## aqueous cleavage of the Si-H bond of Si-H at a corner of a ten-atom cage cut from silicon and capped with H, as on a (111) face (a cluster model of silicon) by NH2O⁻, microsolvated by 3 extra waters, 1 mol/L etchant, associative route
ωB97M-V/C-PCM//B3LYP-D4 results
remark: this method missed its lab check
G<sub>rel</sub> of the product complex (25 °C, reference: infinitely separated reactants): 2.4 kJ mol⁻¹

## amorphous SiO<sub>2</sub> with a surface OH concentration of 4.1 per nm², reaction O-H* + O-Ni(iPr-amd)* → (O)2Ni* + HiPr-amd (later ligand exchange; following O-H* + Ni(iPr-amd)2 → O-Ni(iPr-amd)* + HiPr-amd; the grafted Ni is bonded to one O of the surface; iPr-amd = N,N'-diisopropylacetamidinato), 1.45 nm² supercell
ωB97M-V//r2SCAN+rVV10 results
remark: not checked against measurements; one patch of a glass that a learned potential made
overall reaction energy to separated products, best site found: 1.97 eV

## an O vacancy near the interface of amorphous Al2O3 on bixbyite In2O3(001), 3.0 Å into the amorphous Al2O3 from interface 1, at a site bonded to 3 Al, Fermi level at the VBM of bixbyite In2O3, against O2 molecules
HISS results
remark: one site in one model; not converged with the cell's size; a lower structure may be missing; not checked against measurements
ΔE<sub>f</sub>, charge state +2: -2.87 eV

## MoF<sub>5</sub> on tetragonal MoSi<sub>2</sub>(112), Si-terminated, precovered with N(CH<sub>3</sub>)<sub>2</sub> (3.2 nm⁻²), supercell area of 1.24 nm²
rev-vdW-DF2 results
remark: this method missed its lab check on clean surfaces; an adsorbed state may be short-lived; it may split as it lands
surface binding energy of the adsorbate, E<sub>b</sub> (negative if bound): -2.70 eV
E<sub>ads</sub> − E<sub>ads</sub>(clean surface), positive if weaker: 0.05 eV

## gaseous S(NHMe)(NEtMe), name: (ethylmethylamido)(methylamido)sulfur
G0W0@ωB97X-D3(BJ)//ωB97X-D3(BJ) results
remark: not checked against measurements
BE of occupied level 14 (levels counted from the highest, degeneracies grouped): 20.7 eV
BE of occupied level 15 (levels counted from the highest, degeneracies grouped): 22.1 eV
BE of occupied level 16 (levels counted from the highest, degeneracies grouped): 22.9 eV
BE of occupied level 17 (levels counted from the highest, degeneracies grouped): 24.2 eV
BE of occupied level 18 (levels counted from the highest, degeneracies grouped): 27.7 eV
BE of occupied level 19 (levels counted from the highest, degeneracies grouped): 28.9 eV

## Rh (Fm-3m), randomly distributed substitutional As on Rh sites, 12.0 defects per 100 lattice sites
DFT-PBEsol results
typical As–As nearest-neighbor distance: 3.10 angstrom
typical distance d(As–Rh) to the closest Rh atom: 2.51 angstrom
typical Rh–Rh nearest-neighbor distance: 2.64 angstrom

## tetragonal GeO<sub>2</sub>, vanadium atom occupying a germanium lattice site, charge -1, spin 1, about D2h symmetry, nucleus: Ge with 6 O at 1.84 to 1.92 Å, 3.44 Å from the atom with the most spin, mean of 4 alike
DD-PBE0 on HSE06 geometries results
⁷³Ge quadrupolar coupling constant: 24.5 MHz
∫(ρ↑ − ρ↓) dV over the atom's Voronoi cell: 0.003 electrons

## 4H-SiC (P63mc), Ga on Si's site next to interstitial F, 4H polytype, charge 0, on the Si site with 4 C at 1.89 to 1.90 Å, atom: C with 1 F at 1.47 Å and 3 Si at 1.87 to 1.88 Å, 1.5 Å from the defect
HSE06 ΔSCF on r2SCAN geometries results
remark: such values missed their lab check
C 1s BE shift referenced to the same crystallographic site in the pristine host: 2.13 eV
C 1s BE shift referenced to the mean over C sites in the pristine host: 2.10 eV

## monoclinic HfO<sub>2</sub>, hydrogen–tungsten defect pair (H<sub>i</sub>–W<sub>Hf</sub>), spin-polarized, total moment 1 μB at charge state 0 and 2 μB at charge state -1
DFT-HSE06 results
remark: the host also self-traps holes; such values missed their lab check
PL FWHM (0 K, hole capture, initial charge -1): 0.52 eV

## AlH(CH<sub>3</sub>)Cl(ads) → AlHCl(ads) + CH<sub>3</sub>(ads) on Ni<sub>2</sub>Al<sub>3</sub>(10-11) with Al termination
RPBE//rev-vdW-DF2 results
E<sub>TS</sub> − E<sub>IS</sub>, with the adsorbed reactant as initial state: 1.03 eV
saddle-point energy with respect to the gaseous reactant: -0.70 eV

## amorphous In-Ga-Zn oxide (In:Ga:Zn = 1:4:1), O atom (bonded to 1 In and 2 Ga; 3.09 Å from the defect) at an O vacancy (charge +2; the missing O was bonded to 3 Ga; nearest metals Ga at 1.6 Å, Ga at 2.3 Å, Ga at 3.0 Å, Ga at 3.2 Å and Ga at 3.3 Å)
LAK on r2SCAN geometries results
remark: such values missed their lab check; a learned potential made the glass; includes a lasting rearrangement of the glass
NQCC C_Q for ¹⁷O: 3.37 MHz

## bare W(110), C atom (bonded to 2 H, N and C) of intact adsorbed BuNH2, coverage 0.88 per nm²
RPBE ΔSCF on r2SCAN+rVV10 geometries results
remark: its lab check passed, but had no case like this
binding energy of the C 1s photoemission line (zero at the Fermi level, calibrated using one measured line): 285.95 eV